DFT results

formula  case  theory  remark  stable charge across the gap of amorphous InGaZnO4 [e]
Sn on Ga's site near the interface of amorphous SiO2 on amorphous InGaZnO4 (model 2)  6.3 Å into the amorphous InGaZnO4 from interface 1  r2SCAN meta-GGA  one site in one model; shallow levels aren't counted  1